Calculated properties

| Crystal | Functional | Shortest distance to an Re atom at the transition state of the lowest-barrier hop [Å] | Δz from the clean surface's topmost atom, at the saddle point of the hop with the lowest activation energy [Å] | q_Bader(TS), lowest-barrier hop [e] | abs(μ_spin) on the adatom (Hirshfeld, easiest-hop saddle) [μB] |
|---|---|---|---|---|---|
| Mg adatom on Re(0001) | r2SCAN+rVV10 | 2.70 | 2.28 | 1.15 | 0.00 |